Calculated properties

We ran DFT (r2SCAN) on Ti2Co6C in Fm-3m and found that its R at λ = 450 nm is 68 %, its R at λ = 550 nm is 65 %, its R at λ = 633 nm is 63 % and its R at λ = 650 nm is 62 %.

We ran DFT (r2SCAN) on TaNb₉ in P4/mmm and found that its R at λ = 450 nm is 57 %, its R at λ = 550 nm is 52 %, its R at λ = 633 nm is 53 % and its R at λ = 650 nm is 54 %.

When ScCoRuSi₂ in I4̄m2 is calculated with DFT (r2SCAN), the R at λ = 450 nm is 42 %, the R at λ = 550 nm is 44 %, the R at λ = 633 nm is 52 % and the R at λ = 650 nm is 53 %.

We ran DFT (r2SCAN) on Ni₈Si in I4/mmm and found that its R at λ = 450 nm is 62 %, its R at λ = 550 nm is 66 %, its R at λ = 633 nm is 66 % and its R at λ = 650 nm is 67 %.

We ran DFT (r2SCAN) on Ag6SnBi in Pmm2 and found that its R at λ = 450 nm is 62 %, its R at λ = 550 nm is 65 %, its R at λ = 633 nm is 68 % and its R at λ = 650 nm is 68 %.

We ran DFT (r2SCAN) on NbAu₄Zn₃ in P4/mmm and found that its R at λ = 450 nm is 59 %, its R at λ = 550 nm is 56 %, its R at λ = 633 nm is 58 % and its R at λ = 650 nm is 61 %.

When Sc₆PtAs₂ in P6̄2m is calculated with DFT (r2SCAN), the R at λ = 450 nm is 34 %, the R at λ = 550 nm is 37 %, the R at λ = 633 nm is 51 % and the R at λ = 650 nm is 52 %.

When Ca₄Au in Fdd2 is calculated with DFT (r2SCAN), the R at λ = 450 nm is 67 %, the R at λ = 550 nm is 71 %, the R at λ = 633 nm is 76 % and the R at λ = 650 nm is 77 %.